Calculated properties

bare, unpassivated (-111) surface of the monoclinic polymorph of ZrO2, surface Zr atom (bonded to 7 O, and to O of the adsorbate; 1.4 Å below the adsorbate-free surface's top heavy atom) beside reacted SiMe3(OMe) (split into C3H9Si (on O) and CH3O (on Zr)), surface coverage 0.75 nm⁻² by r²SCAN ΔSCF on r²SCAN+rVV10 geometries (remark: its lab check passed, but had no case like this; its calibration, in a metal, may not carry over; other products may be lower; less sure for a transition metal in a compound) → Zr 3d5/2 core-level binding energy (CLBE, from the surface's pre-adsorption vacuum level, aligned to one measured peak) 186.44 eV
chlorinated α-Al2O3(0001) slab with a terminal Cl density of 5.1 nm⁻² and a bridging OH density of 5.1 nm⁻², Zr atom (in C6H18N3Zr; bonded to 3 N, and to O and Cl of the surface) of the adsorbed product of the step O-H* + Zr(NMe2)4 → O-Zr(NMe2)3* + HNMe2, surface coverage 0.73 nm⁻² by PBEsol ΔSCF on r²SCAN+rVV10 geometries (remark: its lab check passed, but had no case like this; its calibration, in a metal, may not carry over; the product may have lower forms; less sure for a transition metal in a compound) → Zr 3d5/2 core-level binding energy (CLBE, from the surface's pre-adsorption vacuum level, aligned to one measured peak) 188.12 eV
hydroxylated (0001) surface of hexagonal La2O3 with 10.0 OH groups per nm², Zr atom (in C9H24N3Zr; bonded to 3 N, and to 2 O of the surface) of the adsorbed product of the step O-H* + Zr(NEtMe)4 → O-Zr(NEtMe)3* + HNEtMe, surface coverage 0.83 nm⁻² by PBEsol ΔSCF on r²SCAN+rVV10 geometries (remark: its lab check passed, but had no case like this; one of several forms of this termination; the surface is metastable, as it has a lower form; its calibration, in a metal, may not carry over; the product may have lower forms; a little less sure, as it converged slowly; less sure for a transition metal in a compound) → Zr 3d5/2 core-level binding energy (CLBE, from the surface's pre-adsorption vacuum level, aligned to one measured peak) 183.71 eV
F/a-SiO2 at 4.1 F atoms nm⁻², Zr atom (bonded to 4 Cl, and to F of the surface) of intact adsorbed ZrCl4, surface coverage 0.69 nm⁻² by HSE06 ΔSCF on r²SCAN+rVV10 geometries (remark: its lab check passed, but had no case like this; one small patch, and a learned potential made the glass; the surface is metastable, as it has a lower form; its calibration, in a metal, may not carry over; less sure for a transition metal in a compound) → Zr 3d5/2 core-level binding energy (CLBE, from the surface's pre-adsorption vacuum level, aligned to one measured peak) 188.70 eV
fluorinated monoclinic HfO2(001), with 7.6 bridging F per nm², Zr atom (bonded to 4 Cl, and to O and F of the surface) of intact adsorbed ZrCl4, coverage 0.95 per nm² by HSE06 ΔSCF on r²SCAN+rVV10 geometries (remark: its lab check passed, but had no case like this; one of several forms of this termination; the surface is metastable, as it has a lower form; its calibration, in a metal, may not carry over; less sure for a transition metal in a compound) → Zr 3d5/2 core-level binding energy (CLBE, from the surface's pre-adsorption vacuum level, aligned to one measured peak) 188.29 eV